When ZrTi₆PtSi₈ (space group Pm, no. 6) (+2.25% [001] uniaxial strain, lateral dimensions fixed) is calculated with PBEsol, the calculated energy band gap is 0.00 eV.

We ran PBE on ordered W₀.₅Mo₀.₅N (space group P6₃/mmc, no. 194) (uniaxial strain ε = +3% along [11̄00]) and found that its calculated energy band gap is 0.00 eV.